When In2Pd9Ta (#139) is calculated with DFT (r2SCAN), the density of states within about 0.4 eV of the Fermi level is 0.361 states/eV per atom.

We ran optB88-vdW on lanthanum replacing hafnium (La_Hf) in HfCl2Br2 (#13) (1 in 6) and found that its net spin moment of the cell is 1 μB and its largest spin moment on one atom is 0.432 μB.